First-principles data

transition-state theory on HSE06-D3(BJ)//r2SCAN+rVV10 (no better than guessing on published processes) predicts that the initial uptake of PCl3 with no inhibitor on bare Si(100), with buckled dimers (p(2×2)) versus dried amorphous SiO2, with strained, exposed Si and 1.4 free OH per nm² (precursor at 10 Pa) (remark: r2SCAN+rVV10 missed its lab check on sticking probabilities; first steps on ideal surfaces, not a film's selectivity; one patch of a glass that a learned potential made; the limits are for a further step that takes 1 s or no time; the slab has a lower form; this approach missed its lab check on selectivity; uptake on bare Si may be too high) has a lower bound on log10 of the ratio of the uptake rate on bare Si to that on dried SiO2 at 400 °C of 3.4, a lower bound on log10 of the ratio of the uptake rate on bare Si to that on dried SiO2 at 500 °C of 3.5, a lower bound on log10 of the ratio of the uptake rate on bare Si to that on dried SiO2 at 600 °C of 3.6, a log10 uptake rate ratio (bare Si over dried SiO2, 400 °C, upper bound) of 4.7, a log10 uptake rate ratio (bare Si over dried SiO2, 500 °C, upper bound) of 6.3 and a log10 uptake rate ratio (bare Si over dried SiO2, 600 °C, upper bound) of 7.6.